Computed values

Formula	Case	Functional	Remark	Result
gaseous NbBr3	10 Pa in N2 diluent (100 Pa)	unimolecular rate theory on r2SCAN-D4//PBE0-D3(BJ)	the same calculation in ωB97M-V missed its lab check on main-group rates	lg(k_upper / s⁻¹) at 100 °C, one-step unimolecular decomposition, sum over channels -36.3; lg(k_upper / s⁻¹) at 200 °C, one-step unimolecular decomposition, sum over channels -26.0; lg(k_upper / s⁻¹) at 300 °C, one-step unimolecular decomposition, sum over channels -19.3; lg(k_upper / s⁻¹) at 400 °C, one-step unimolecular decomposition, sum over channels -14.7
the reaction cyclo[CH(SiCl)CHCHCHCH]* → (Cp)* + SiCl* on Si-terminated C54-TiSi2(111)	-	rev-vdW-DF2	not checked against measurements; the surface itself rearranges	surface reaction energy ΔE, each adsorbate in its own cell -0.08 eV
amorphous InGaZnO_x (In/Ga/Zn molar ratio 1/2/1)	O atom (neighbours Ga at 2.00 Å (which has 5 O), Zn at 2.09 Å (4 O), Ga at 2.10 Å (5 O), In at 2.10 Å (5 O)), sample 1, generated by quenching, no defect introduced, smeared by 1 eV, energy axis anchored to the peak position measured for ZnO	LAK with a full core hole on r2SCAN geometries	not checked against measurements; a learned potential made the glass	maximum cross-section σ_max of the 1st of 3 O K-edge absorption peaks 1.04 Mb; oxygen K-edge photoabsorption cross section at peak 2 of 3 0.59 Mb; O K-edge XANES peak cross-section (peak 3 of 3) 0.93 Mb
dried amorphous SiO2 surface with strained, exposed Si and a free OH density of 1.4 nm⁻²	surface Si atom (bonded to 4 O, and to N of the adsorbate; 1.5 Å below the adsorbate-free surface's top heavy atom) beside intact adsorbed NEt3, adsorbed at an areal density of 0.69/nm²	r2SCAN+rVV10	one small patch, and a learned potential made the glass; the surface is metastable, as it has a lower form	min. Si-O bond distance 1.71 Å; longest Si–O bond length 1.75 Å; substrate–adsorbate bond distance d(Si–N) 1.96 Å
a-InGaZnO4 (cooling rate 3 K/ps)	Zn atom (bonded to 4 O; 2.72 Å from the defect) at interstitial H (charge -1; as H on metal; nearest metals Zn at 1.6 Å, Zn at 1.9 Å, In at 2.5 Å, Zn at 2.7 Å and In at 2.8 Å)	r²SCAN	not checked against measurements; a learned potential made the glass; usually not the lowest form at this charge; includes a lasting rearrangement of the glass; without the cell's charged background, about 0.2 eV higher per unit of positive charge; with the core hole its sign may differ	Zn 1s XPS binding energy shift (initial-state approximation) referenced to the mean of all Zn sites in the defect-free film -0.18 eV; initial-state Zn 1s core-level binding energy shift relative to the same atom in the defect-free structure 0.06 eV
gas-phase dissociative ionization e⁻ + SnMe3Ph → SnMe2Ph + CH3⁺ + 2 e⁻	-	B2GP-PLYP-D3(BJ)//ωB97X-D3(BJ)	not checked against measurements	minimum energy thermochemically required for the reaction at 0 K 12.68 eV
HNMe2 adsorbed on a free sheet of graphene	0.77 intact molecules per nm²	RPBE-D3//r2SCAN+rVV10	-	Ead (negative values indicate attraction to the surface) -0.28 eV
As vacancy near the Al2O3/cation-terminated In0.5Ga0.5As(001) interface	in In0.5Ga0.5As, 1.9 Å from Al2O3/In0.5Ga0.5As interface 2, lower cation-terminated In0.5Ga0.5As(001) face, site coordinated by 2 Ga and 2 In	HSE06	one site in one model; includes a wider rearrangement of the stack; the defect moves or rebonds away from this site; this method missed its lab check	trap energy ET − EV for the +3/+1 transition, with respect to the In0.5Ga0.5As valence band 0.11 eV; EC − Et (+3/+1, In0.5Ga0.5As) 0.41 eV; ε(+3/+1) − E_VBM, a-Al2O3 2.03 eV; thermodynamic transition level (+3/+1), energy below the conduction band minimum of amorphous Al2O3 3.41 eV